Calculated properties

r2SCAN run on interstitial carbon at the coincidence boundary between the (110) face of tetragonal WSi2 and the N-terminated TiN(111) surface, one solute atom per 0.71 nm², matched at 4:9 surface cells, rotated by 0.2°, TiN strained by 1.2% and 0.4% (remark: not checked against measurements; an idealized interface, with no sites tried inside the TiN) finished: free surface segregation energy, bulk WSi2 interstitial site → TiN fracture surface (negative when surface-bound) = -3.73 eV